* amorphous In-Ga-O with In:Ga = 2:1, In atom (bonded to 6 O; 3.70 Å from the defect) at an O vacancy (charge +2; the missing O was bonded to 2 In and 1 Ga; nearest metals Ga at 2.6 Å, In at 2.6 Å, In at 2.8 Å, In at 3.2 Å and In at 3.4 Å): LAK on r²SCAN geometries (remark: such values missed their lab check, which had only other elements; a learned potential made the glass; includes a lasting rearrangement of the glass) QCC C_Q for In-115 201 MHz